DFT results

Compound, Symmetry, System, Method, Remark, Result
α-quartz SiO2, P3221, "P on O's site, charge +1, spin 1, about C1 symmetry, nucleus: O with 2 Si at 1.59 to 1.64 Å, 3.09 Å from the atom with the most spin", PBEsol on HSE06 geometries, the ground state is unsure, "isotropic hyperfine interaction with the oxygen-17 nucleus -8.39 MHz; axial component of the ¹⁷O hyperfine tensor, (A∥ − A_iso)/2 -4.25 MHz; ¹⁷O NQCC -4.86 MHz; spin density integrated over the atom's Voronoi cell 0.058 electrons"
baddeleyite-type HfO2, -, "substitutional C on the O site, charge -1, spin 1/2, on the O site with 4 Hf at a mean 2.20 Å, about C1 symmetry, nucleus: O with 3 Hf at 2.04 to 2.15 Å, 2.91 Å from the atom with the most spin", DD-PBE0 on HSE06 geometries, this charge is never the stable one, "isotropic hyperfine interaction with the oxygen-17 nucleus -8.34 MHz; axial component of the ¹⁷O hyperfine tensor, (A∥ − A_iso)/2 -4.17 MHz; ¹⁷O NQCC -0.72 MHz; spin density integrated over the atom's Voronoi cell 0.027 electrons"
alpha-Al2O3, -, "complex of substitutional C on the Al site and a vacant Al site, charge +2, spin 2, about C1 symmetry, nucleus: O with 4 Al at 1.86 to 2.06 Å, 2.41 Å from the atom with the most spin", PBEsol on HSE06 geometries, the ground state is unsure, "isotropic hyperfine interaction with the oxygen-17 nucleus -4.28 MHz; axial component of the ¹⁷O hyperfine tensor, (A∥ − A_iso)/2 -7.46 MHz; ¹⁷O NQCC -1.33 MHz; spin density integrated over the atom's Voronoi cell 0.194 electrons"
monoclinic ZrO2, No. 14, "substitutional Si on the Zr site, charge -1, spin 1/2, about C1 symmetry, nucleus: O with 3 Zr at 2.06 to 2.17 Å, 2.82 Å from the atom with the most spin", DD-PBE0 on HSE06 geometries, -, "isotropic hyperfine interaction with the oxygen-17 nucleus -25.5 MHz; axial component of the ¹⁷O hyperfine tensor, (A∥ − A_iso)/2 -2.36 MHz; ¹⁷O NQCC -0.91 MHz; spin density integrated over the atom's Voronoi cell 0.033 electrons"
c-In2O3, -, "substitutional Fe on the In site, charge +2, spin 3/2, on the In site with 6 O at a mean 2.18 Å, about S6 symmetry, nucleus: O with 4 In at 2.11 to 2.25 Å, 4.02 Å from the atom with the most spin, mean of 6 alike", r2SCAN on HSE06 geometries, in a test radical the isotropic part was over 25% off the all-electron value, "isotropic hyperfine interaction with the oxygen-17 nucleus -0.51 MHz; axial component of the ¹⁷O hyperfine tensor, (A∥ − A_iso)/2 -0.45 MHz"
ordered Hf0.5Zr0.5O2, No. 7, "substitutional Al on the Zr site, polar orthorhombic phase, Hf and Zr in alternate (001) planes, charge +1, spin 1, about C1 symmetry, nucleus: O with 1 Al at 2.03 Å and 2 Hf at 2.17 to 2.32 Å, with the most spin, mean of 2 alike", PBEsol on HSE06 geometries, "a lower, rearranged state exists", "isotropic hyperfine interaction with the oxygen-17 nucleus -12.5 MHz; axial component of the ¹⁷O hyperfine tensor, (A∥ − A_iso)/2 -43.4 MHz; ¹⁷O NQCC -8.44 MHz; spin density integrated over the atom's Voronoi cell 0.599 electrons"
ZnO, -, "vacant Zn site, charge 0, spin 1, about Cs symmetry, nucleus: O with 3 Zn at 2.00 to 2.01 Å, with the most spin, mean of 2 alike", PBEsol on HSE06 geometries, -, "isotropic hyperfine interaction with the oxygen-17 nucleus -8.43 MHz; axial component of the ¹⁷O hyperfine tensor, (A∥ − A_iso)/2 -27.2 MHz; ¹⁷O NQCC -2.57 MHz; spin density integrated over the atom's Voronoi cell 0.403 electrons"
argutite (GeO2), -, "vacant O site, charge +1, spin 1/2, about C2v symmetry, nucleus: O with 3 Ge at 1.88 to 1.91 Å, 1.88 Å from the atom with the most spin, mean of 2 alike", DFT-HSE06, this charge is never the stable one, "isotropic hyperfine interaction with the oxygen-17 nucleus -24.7 MHz; axial component of the ¹⁷O hyperfine tensor, (A∥ − A_iso)/2 -3.72 MHz; ¹⁷O NQCC 8.37 MHz; asymmetry parameter η 0.05; spin density integrated over the atom's Voronoi cell 0.024 electrons; s-orbital spin population in the atom's PAW sphere 0.003 electrons"